First-principles data

At the rev-vdW-DF2 level, the reaction acac* + HI* → Hacac* + I* on Mo(110) (Hacac: acetylacetone (enol), acac: acetylacetonate) (remark: not checked against measurements) shows a ΔE_rxn (species adsorbed separately) of -1.21 eV.
According to r²SCAN+rVV10//rev-vdW-DF2, hydrogen atom transfer from adsorbed 1,3-cyclohexadiene to the Ru(0001) surface to leave the adsorbed CH2CHCHCHCHCH ring (chd: 1,3-cyclohexadiene) (remark: not checked against measurements) has a ΔE_rxn (species adsorbed separately) of -0.83 eV.
According to r²SCAN+rVV10, the reaction O-H* + HfCl4 → O-HfCl3* + HCl at a full inhibitor layer of butyltrihydroxysilane (bound by Si(nBu)(OH)3 + H* → SiC4H11O2* + H2O; 2.8 per nm²), less one molecule per cell, on amorphous SiO2 with 4.1 OH per 100 Å² of surface (slab cell with a surface area of 1.45 nm²) (remark: not checked against measurements; one patch of a glass that a learned potential made; the slab has a lower form) has an adsorbed-product state energy with respect to the isolated reactants of -1.46 eV and an overall reaction energy, separated reactants to separated products of -1.08 eV.